DFT results

Compound, Space group, Functional, Remark, Result, measured
Sb2S3, Pnma, PBE+D3, -, calculated lowest direct band-gap energy E_dir 1.234 eV, "smallest direct gap = 1.72 eV (single crystal, direct, optical absorption)"
TaSbO5, "I4mm, No. 107", rSCAN, doubtful: it includes the strain energy of another functional's geometry, ΔH_f -2.11 eV per atom, -